Calculated properties

Formula & Space group & Functional & Remark & Result \\
\hline
Bi2P2S3 & C2/m & PBEsol & doubtful: the cells may differ in a second way, such as a distortion that only some of them made, so their differences needn't come from the stated change & D_calc 6.459 g/cc; average nearest-neighbor distance 2.595 Å; S–neighbour distance averaged over the 3 closest atoms 2.418 Å \\
InB5N6 & P31m & PBEsol & - & D_calc 4.949 g/cc; average nearest-neighbor distance 1.614 Å; lattice parameter a 4.715 Å; unit-cell parameter c 4.407 Å; In–neighbour distance averaged over the 4 closest atoms 2.048 Å; B–neighbour distance averaged over the 4 closest atoms 1.608 Å \\
TaNb2Cr3N6 & P31m & r2SCAN & - & D_calc 7.034 g/cc; average nearest-neighbor distance 1.938 Å; lattice parameter a 5.460 Å; unit-cell parameter c 5.548 Å; Nb–neighbour distance averaged over the 4 closest atoms 2.096 Å; Ta–neighbour distance averaged over the 4 closest atoms 2.055 Å \\
ordered AuAl0.5Ga1.5 & Pn-3m & PBE & - & D_calc 8.905 g/cc; average nearest-neighbor distance 2.672 Å; lattice parameter a 6.171 Å; Ga–neighbour distance averaged over the 4 closest atoms 2.672 Å; Al–neighbour distance averaged over the 4 closest atoms 2.672 Å \\
TiC2O6 & C222 & PBEsol & - & D_calc 2.725 g/cc; average nearest-neighbor distance 1.421 Å; lattice parameter a 4.242 Å; cell length b 8.980 Å; unit-cell parameter c 5.371 Å; C–neighbour distance averaged over the 4 closest atoms 1.389 Å \\
TiGeO4 & I41md & PBE & - & D_calc 4.981 g/cc; average nearest-neighbor distance 1.918 Å; lattice parameter a 6.437 Å; unit-cell parameter c 5.938 Å; Ge–neighbour distance averaged over the 6 closest atoms 1.930 Å; Ti–neighbour distance averaged over the 6 closest atoms 1.970 Å \\
ordered Cs0.25K0.75 & Fm-3m & r2SCAN & - & D_calc 1.205 g/cc; average nearest-neighbor distance 4.820 Å; lattice parameter a 11.13 Å; Cs–neighbour distance averaged over the 8 closest atoms 4.820 Å; K–neighbour distance averaged over the 8 closest atoms 4.820 Å \\
ordered Si2.5Ge0.5N4 & I-4 & PBEsol & - & D_calc 3.904 g/cc; average nearest-neighbor distance 1.750 Å; lattice parameter a 6.500 Å; unit-cell parameter c 6.547 Å; Si–neighbour distance averaged over the 4 closest atoms 1.750 Å; Ge–neighbour distance averaged over the 4 closest atoms 1.833 Å \\
Li8SO3 & Pm-3m & PBE & - & D_calc 1.877 g/cc; average nearest-neighbor distance 2.111 Å; lattice parameter a 4.931 Å; O–neighbour distance averaged over the 8 closest atoms 2.098 Å; S–neighbour distance averaged over the 8 closest atoms 2.257 Å \\
Ni2CdO4 & I41/a & PBEsol & - & D_calc 6.473 g/cc; average nearest-neighbor distance 1.907 Å; lattice parameter a 6.056 Å; unit-cell parameter c 8.220 Å; Cd–neighbour distance averaged over the 4 closest atoms 2.133 Å \\
ZrMoTeO8 & P3m1 & PBE+D3(BJ) & - & D_calc 3.967 g/cc; average nearest-neighbor distance 1.819 Å; lattice parameter a 5.856 Å; unit-cell parameter c 6.240 Å; Mo–neighbour distance averaged over the 4 closest atoms 1.775 Å; Te–neighbour distance averaged over the 4 closest atoms 1.830 Å \\
Li4Sr3PbN4 & I-42m & PBE & - & D_calc 4.251 g/cc; average nearest-neighbor distance 2.183 Å; lattice parameter a 5.525 Å; unit-cell parameter c 14.18 Å; Sr–neighbour distance averaged over the 4 closest atoms 2.620 Å; Pb–neighbour distance averaged over the 4 closest atoms 2.691 Å \\
AlBN2 & Amm2 & rVV10 & - & D_calc 2.455 g/cc; average nearest-neighbor distance 1.557 Å; lattice parameter a 6.403 Å; cell length b 8.493 Å; unit-cell parameter c 4.911 Å; B–neighbour distance averaged over the 3 closest atoms 1.497 Å \\
Zn5HgS6 & Pm & PBEsol & - & D_calc 4.938 g/cc; average nearest-neighbor distance 2.333 Å; lattice parameter a 6.675 Å; cell length b 3.838 Å; unit-cell parameter c 9.449 Å; β (conventional cell) 90.16 deg \\
Rb3KSe2Br12 & P-4m2 & PBE & - & D_calc 3.708 g/cc; average nearest-neighbor distance 2.873 Å; lattice parameter a 7.653 Å; unit-cell parameter c 10.80 Å; K–neighbour distance averaged over the 12 closest atoms 3.807 Å; Rb–neighbour distance averaged over the 12 closest atoms 3.831 Å \\
Al6As5P & P31m & PBE & - & D_calc 3.410 g/cc; average nearest-neighbor distance 2.442 Å; lattice parameter a 6.954 Å; unit-cell parameter c 6.597 Å; P–neighbour distance averaged over the 4 closest atoms 2.399 Å; As–neighbour distance averaged over the 4 closest atoms 2.477 Å \\
InGa2AlO6 & Cm & PBE & - & D_calc 5.456 g/cc; average nearest-neighbor distance 1.902 Å; lattice parameter a 12.59 Å; cell length b 3.130 Å; unit-cell parameter c 5.985 Å; β (conventional cell) 103.3 deg \\
GaIn3Sb3As & Aem2 & PBEsol & - & D_calc 5.649 g/cc; average nearest-neighbor distance 2.636 Å; lattice parameter a 8.924 Å; cell length b 8.929 Å; unit-cell parameter c 12.61 Å; As–neighbour distance averaged over the 4 closest atoms 2.616 Å \\
Li2AgNbS4 & P-42m & PBEsol & - & D_calc 2.676 g/cc; average nearest-neighbor distance 2.367 Å; lattice parameter a 6.053 Å; unit-cell parameter c 5.807 Å; Li–neighbour distance averaged over the 4 closest atoms 2.492 Å; Ag–neighbour distance averaged over the 4 closest atoms 2.522 Å \\
Ag3Pt & Pm-3m & PBE & - & D_calc 12.62 g/cc; average nearest-neighbor distance 2.889 Å; lattice parameter a 4.086 Å; Pt–neighbour distance averaged over the 12 closest atoms 2.889 Å; Ag–neighbour distance averaged over the 12 closest atoms 2.889 Å \\
Mo12IrRhNi2 & Fm-3 & PBE & - & D_calc 10.79 g/cc; average nearest-neighbor distance 2.523 Å; lattice parameter a 9.873 Å; Ir–neighbour distance averaged over the 12 closest atoms 2.767 Å; Rh–neighbour distance averaged over the 12 closest atoms 2.763 Å \\
In2AlGa2As5 & P1 & PBEsol & - & D_calc 5.166 g/cc; average nearest-neighbor distance 2.490 Å; lattice parameter a 5.836 Å; cell length b 7.125 Å; unit-cell parameter c 7.152 Å; Ga–neighbour distance averaged over the 4 closest atoms 2.461 Å \\
Ga3Al3As5P & Cm & PBEsol & - & D_calc 4.305 g/cc; average nearest-neighbor distance 2.425 Å; lattice parameter a 17.34 Å; cell length b 3.988 Å; unit-cell parameter c 7.977 Å; β (conventional cell) 103.3 deg \\
In3GaC6N12 & R3 & PBEsol & - & D_calc 3.684 g/cc; average nearest-neighbor distance 1.397 Å; lattice parameter a 5.970 Å; unit-cell parameter c 28.66 Å; Ga–neighbour distance averaged over the 6 closest atoms 2.084 Å; In–neighbour distance averaged over the 6 closest atoms 2.230 Å \\
Ga2Al2SbAs3 & Cm & PBE & - & D_calc 4.445 g/cc; average nearest-neighbor distance 2.511 Å; lattice parameter a 13.74 Å; cell length b 4.150 Å; unit-cell parameter c 7.185 Å; β (conventional cell) 100.2 deg \\
Ti3Ta2Ru5 & P2/m & r2SCAN & - & D_calc 11.21 g/cc; average nearest-neighbor distance 2.675 Å; lattice parameter a 6.942 Å; cell length b 3.108 Å; unit-cell parameter c 6.944 Å; β (conventional cell) 90.07 deg \\
SnCSi22 & Amm2 & r2SCAN & - & D_calc 2.645 g/cc; average nearest-neighbor distance 2.260 Å; lattice parameter a 11.47 Å; cell length b 7.653 Å; unit-cell parameter c 10.71 Å; Sn–neighbour distance averaged over the 4 closest atoms 2.536 Å \\
PbMg2I3Br3 & Pm & PBE+D3(BJ) & - & D_calc 4.939 g/cc; average nearest-neighbor distance 2.879 Å; lattice parameter a 7.036 Å; cell length b 4.118 Å; unit-cell parameter c 20.43 Å; β (conventional cell) 95.62 deg \\
ordered Mg0.5Cd0.5F2 & P4/mmm & PBEsol & - & D_calc 5.082 g/cc; average nearest-neighbor distance 2.205 Å; Cd–neighbour distance averaged over the 8 closest atoms 2.304 Å; Mg–neighbour distance averaged over the 8 closest atoms 2.186 Å \\
CsRbNa2H4O4 & Cm & PBE & - & D_calc 2.475 g/cc; average nearest-neighbor distance 1.506 Å; lattice parameter a 9.101 Å; cell length b 8.339 Å; unit-cell parameter c 6.264 Å; β (conventional cell) 110.3 deg \\
La2CoNi7Zn2 & P-6m2 & PBEsol & - & D_calc 8.532 g/cc; average nearest-neighbor distance 2.496 Å; lattice parameter a 5.039 Å; unit-cell parameter c 7.773 Å; Ni–neighbour distance averaged over the 6 closest atoms 2.439 Å; Co–neighbour distance averaged over the 6 closest atoms 2.403 Å \\
TiSiN2S & Cm & PBE & - & D_calc 3.080 g/cc; average nearest-neighbor distance 1.859 Å; lattice parameter a 5.307 Å; cell length b 10.81 Å; unit-cell parameter c 5.164 Å; β (conventional cell) 98.01 deg \\